formula  space group  functional  lowest ω_opt(Γ) (< 0 if imaginary) [cm-1]
Co2NbZr2  Immm  r²SCAN  121.3
Nb2Co2SiGe  P-4m2  MACE-MPA-0 (machine-learned potential)  139.6